LiBaSeH [#129]; r2SCAN+D4; static dielectric constant κ: 36